| Formula | Space group | Case | experiment | Method | Result |
|---|---|---|---|---|---|
| ordered Ga2Ge0.875Si0.125S | I-4, #82 | - | - | r²SCANh | net magnetization 0.00 Bohr magnetons per atom |
| Hg4Se3S | P3221 | - | - | r²SCAN+rVV10 | heat of formation -0.24 eV/atom |
| Nb9Mn2Ge8 | Pnma, #62 | - | - | r²SCAN | density ρ 8.13 g/cc; energy relative to competing phases 44 meV/atom; atomization energy per atom 5.45 eV/atom; total DOS at the Fermi energy 0.44 per eV per atom |
| pyrite-type ZnO2 | - | - | formation enthalpy -300 kJ/mol | r²SCANh | heat of formation -0.90 eV/atom |
| MgAg2In | Fm-3m, #225 | - | - | r²SCAN | shear modulus of elasticity 26 GPa; Young's modulus (Y) 70 GPa |
| BiAlSe3 | Ama2, #40 | neutral Se monovacancy | - | r²SCAN+rVV10 | M_tot(with vacancy) − M_tot(pristine) 0.00 μB |
| Ba3TiO5 | I4/mcm, #140 | - | - | r²SCAN, without spin-orbit coupling, over all directions | me* 1.53 m_e |
| Nb3Mo3SnSi (3-2-12) surface | R3, #146 | - | - | r²SCAN | surface energy σ 2.46 J/m2 |
| Cu2CdGeSe2S2 | C2 | - | - | r²SCAN | heat of formation -0.47 eV/atom |
| Sc7HfW12O48 | P1, #1 | - | - | r²SCAN | heat of formation -2.77 eV/atom |
| Rh2Pt5 | C2/m, #12 | - | - | r²SCAN | calculated band gap Eg 0.00 eV |
| MnSbSe4 | C2/m, #12 | - | - | r²SCAN+rVV10 | crystal elongation from the Wulff construction 1.31; equilibrium morphology flatness 2.21; relative area of the most exposed facet family in the Wulff construction 50 %; weighted surface energy of the Wulff shape 0.31 J/m2; energy of formation of a 5 nm nanocrystal -0.355 eV/atom; sphericity Ψ of the equilibrium particle shape 0.80 |
| Dy3Y2S7 | C2/m | - | - | r²SCAN | heat of formation -2.40 eV/atom |
| (NH4)8Ti(TeBr6)3Br6 | Pm-3m | - | - | HSE06+D3 | calculated band gap with SOC 2.18 eV; density ρ 3.57 g/cc; energy relative to competing phases -3 meV/atom |
| delafossite LuAgO2 (01-15) surface | - | - | - | r²SCAN | surface energy σ 1.08 J/m2 |
| gamma-CuTi-type ZrAg | - | - | - | r²SCAN | area fraction of {001} facets in the Wulff shape 17.5 % |